DFT results

Task: estimate the HSE06 result for V_O in a-Ga-Zn-O (Ga:Zn = 1:5) (remark: a learned potential made the glass; not checked against measurements; the RPA puts such levels lower in energy).
Answer: standard deviation over samples of the +2/0 transition level, between each charge's most stable site 0.14 eV

Task: estimate the HSE06 result for interstitial hydrogen in amorphous indium gallium oxide (In:Ga = 1:1) (remark: a learned potential made the glass; not checked against measurements; the RPA puts such levels lower in energy).
Answer: standard deviation across samples of the (+1/-1) charge transition level, using the most stable site for each charge state (hydride only for charge -1) 0.08 eV